DFT results

At the DD-r2SCAN level, Mo at the Cd position in cadmium telluride (total magnetic moment 2 μB for q = +2 and 3 μB for q = +1) shows a (+2/+1) thermodynamic transition level above the valence band edge of 0.52 eV and a (+2/+1) thermodynamic transition level below the conduction band edge of 1.27 eV.

According to DD-PBE0 on HSE06 geometries, Be at the Ga position in monoclinic gallium(III) oxide (charge 0, spin 1/2, on the Ga site with 4 O at a mean 1.84 Å, about Cs symmetry, nucleus: Ga with 6 O at 1.92 to 2.09 Å, 2.09 Å from the atom with the most spin, mean of 2 alike) has a CQ(⁶⁹Ga) of 20.5 MHz and a net unpaired spin inside the atomic Voronoi polyhedron of -0.006 electrons.

At the HSE06 on r2SCAN+rVV10 geometries level, polar orthorhombic (Pca21) HfO2 with Al on 12.5% of the cation sites and W on 6.25% of the cation sites (stress-free, one quasi-random Hf26Al4W2O64 cell, uniform polarization reversal with the polar and spacer layers swapping roles) shows a calculated band gap Eg (at the transition state) of 4.04 eV.

According to HSE06, a complex of Al at the Sn position and Ga at the Sn position in cassiterite (stannic oxide) (charge -1, spin 1/2, about Cs symmetry, nucleus: Sn with 6 O at 2.05 to 2.09 Å, 4.79 Å from the atom with the most spin, mean of 2 alike) (remark: the isotropic part lacks core polarization) has a ¹¹⁹Sn isotropic hyperfine parameter of 9.20 MHz and an axial component b of the tin-119 hyperfine tensor (A∥ = A_iso + 2b) of -0.77 MHz.